First-principles data

CH3 adsorbed on Al-terminated Al3Ta(110) precovered with 8.6 CH3 per nm², 1.4 nm² cell
functional: rev-vdW-DF2
remark: the layer has a lower arrangement that the search missed
nearest surface Al distance from adsorbate C: 2.02 Å
longest carbon-hydrogen bond length in the adsorbate: 1.10 Å

CHCCHCHC adsorbed on Al-terminated Ni2Al3(10-11)
functional: rev-vdW-DF2
nearest surface Al distance from adsorbate C: 2.01 Å
longest carbon-carbon bond length in the adsorbate: 1.50 Å
C–H bond length in the adsorbate: 1.10 Å